Simulation summary

Q: What does r2SCAN give for Nb₃Mo [P4/mmm]?
A: The permittivity at 633 nm (ε1) is -2.4 and the permittivity at 633 nm (ε2) is 23.

Q: What does r²SCAN+rVV10 give for GeNb2Se6 [C2/m]?
A: The permittivity at 633 nm (ε1) is 7.3 and the permittivity at 633 nm (ε2) is 10.

Q: What does r2SCAN give for Ta₄ZnC₃ [P6₃/mmc]?
A: The permittivity at 633 nm (ε1) is 6.7 and the permittivity at 633 nm (ε2) is 23.

Task: estimate the r2SCAN result for CaCoRuC₂ [I4̄m2].
Answer: permittivity at 633 nm (ε1) 3.6 and permittivity at 633 nm (ε2) 13